DFT results

According to HSE06+SOC, rhombohedral As$_2$Te$_2$S [R$\bar{3}$m] has a undoped Seebeck coefficient with scattering by density of states (600 K) of -634 μV/K and a undoped Seebeck coefficient with scattering by density of states (900 K) of -412 μV/K.
According to HSE06+SOC, hexagonal SrGaSn [P6$_3$/mmc] has a undoped Seebeck coefficient with scattering by density of states (300 K) of 26 μV/K, a undoped Seebeck coefficient with scattering by density of states (600 K) of 31 μV/K and a undoped Seebeck coefficient with scattering by density of states (900 K) of 26 μV/K.